We ran GW (G0W0@r²SCAN) on Cu₂ZnIn₂S₅ (copper zinc indium sulfide) (Cm, monoclinic) and found that its calculated least direct gap is 1.09 eV, its calculated band gap with spin-orbit coupling is 1.09 eV and its calculated least direct gap with spin-orbit coupling is 1.09 eV. When K₂Os(OH)₆ (P1̄, triclinic) is calculated with HSE06, the calculated least direct gap is 2.40 eV. When FeV2O4 (Fd-3m) is calculated with HSE06+D3 (remark: D3 may have made this false), the calculated least direct gap is 2.27 eV. Experiment gives CuGaS2 (I-42d) a band gap of 2.5 eV (chalcopyrite, 298 K, direct). When chalcopyrite copper thiogallate (geometry: r2SCAN) is calculated with G0W0@r²SCAN, plus r²SCAN's shift by spin-orbit coupling, the calculated least direct gap is 2.15 eV.